monoclinic Pb8Se3TeS4 (space group No. 6) by vdW-DF3-opt1 (remark: doubtful: it includes the strain energy of another functional's geometry) => formation energy per atom -0.57 eV atom⁻¹
tetragonal Pd2Rb3CsH8 (space group No. 81) by SevenNet-l3i5 (machine-learned potential) => formation energy per atom -0.27 eV atom⁻¹
monoclinic MoWO6 (space group No. 6), nanosheet, 1 layer by DFT-LDA (remark: doubtful: it includes the strain energy of another functional's geometry) => formation energy per atom -2.31 eV atom⁻¹
monoclinic LaCa5N4 (space group No. 12) by MACE-MPA-0 (machine-learned potential) => formation energy per atom -0.88 eV atom⁻¹
orthorhombic Co6NbTi5 (space group No. 71) by r²SCAN+rVV10 (remark: doubtful: it includes the strain energy of another functional's geometry) => formation energy per atom -0.25 eV atom⁻¹
trigonal Mo2TaN3 (space group No. 162) by HSE06 hybrid DFT (remark: doubtful: it includes the strain energy of another functional's geometry) => formation energy per atom -0.59 eV atom⁻¹
monoclinic Pt5FePd (space group No. 8) by r2SCAN meta-GGA (remark: doubtful: it includes the strain energy of another functional's geometry) => formation energy per atom -0.14 eV atom⁻¹
orthorhombic Pd3La3CdLi2 (space group No. 38) by PET-OMAD-S (machine-learned potential) => formation energy per atom -0.60 eV atom⁻¹
Bi2Pd (space group Fm-3m) by HSE06 hybrid DFT (remark: doubtful: it includes the strain energy of another functional's geometry) => formation energy per atom -0.34 eV atom⁻¹
BaPd2GaSb (space group P4/nmm) by HSE06 hybrid DFT (remark: doubtful: it includes the strain energy of another functional's geometry) => formation energy per atom -0.88 eV atom⁻¹
α-TiCl3 (space group R-3), sheet, 1 layer by PET-OMat-S (machine-learned potential) (remark: doubtful: it includes the strain energy of another functional's geometry) => formation energy per atom -1.81 eV atom⁻¹
rhombohedral Zn4HgS2Te3 (space group No. 160) by HSE06 hybrid DFT (remark: doubtful: it includes the strain energy of another functional's geometry) => formation energy per atom -0.57 eV atom⁻¹
monoclinic HgAu2SiSTe3 (space group No. 8) by PET-OMat-S (machine-learned potential) => formation energy per atom -0.10 eV atom⁻¹
monoclinic Hg4Cd2ZnSTe6 (space group No. 8) by optPBE-vdW (remark: doubtful: it includes the strain energy of another functional's geometry) => formation energy per atom -0.23 eV atom⁻¹
rhombohedral Rh2Cr2C (space group No. 166) by DFT (PBEsol) => formation energy per atom -0.16 eV atom⁻¹
monoclinic CuSc5Se5S3 (space group No. 8) by DFT-LDA (remark: doubtful: it includes the strain energy of another functional's geometry) => formation energy per atom -1.68 eV atom⁻¹